First-principles data

crystal & system & theory & remark & result \\
\hline
[TeF$_{4}$(H$_{2}$O)] in water & distorted square-pyramidal environment, total spin 0 & ωB97M-V/SMD//B3LYP-D4 with no outer waters & - & ε$_{HOMO}$ -11.383 eV; LUMO energy level (E$_{LUMO}$, potentially a diffuse state) 0.107 eV; continuum solvation free energy ΔG$_{solv}$ -114.0 kJ mol⁻¹; total dipole μ$_{tot}$ 9.78 D \\
amorphous SiO$_{2}$ surface with an OH density of 4.1 nm⁻² & reaction O-H* + WF6 → O-WF5* + HF at a full inhibitor layer of (dimethylamino)trimethylsilane (bound by SiMe3(NMe2) + H* → SiC3H9* + C2H7N; 2.8 per nm²), cell footprint 1.45 nm², gas pressure set to 10 Pa & transition-state theory on r2SCAN+rVV10 & not checked against measurements; one patch of a glass that a learned potential made; the slab has a lower form; with estimated vibrations & log10 of the forward prefactor in s⁻¹ at 400 °C, with the adsorbed state as the initial state 10.6; common logarithm of the forward reaction rate coefficient (per second, from the adsorbed state) at 400 °C -2.2 \\
the aqueous cleavage of the Si-Br bond of SiH(SiH3)2-Br (a cluster model of silicon after a halogen's etch) by HF2⁻ & 3 further explicit waters, etchant at 1 mol/L, associative path & r2SCAN-D4/SMD//B3LYP-D4 & this method missed its lab check; in ωB97M-V/SMD it lies below a neighboring minimum, so is no barrier from that side & relative Gibbs energy of TS1 (Si-F bond forming and H transfer, 25 °C, separated reactants taken as zero) 19.5 kJ mol⁻¹ \\
amorphous In-Zn mixed oxide with a molar In-to-Zn ratio of 1:3 & Zn atom (bonded to 4 O; 3.25 Å from the defect) at an O vacancy (charge 0; the missing O was bonded to 1 In and 3 Zn; nearest metals Zn at 1.6 Å, Zn at 1.8 Å, In at 1.9 Å, Zn at 3.1 Å and Zn at 3.2 Å) & r²SCAN & such values missed their lab check; a learned potential made the glass; it may ionize in a larger cell & ⁶⁷Zn NMR quadrupolar coupling parameter C_Q 15.3 MHz; quadrupolar asymmetry 0.47 \\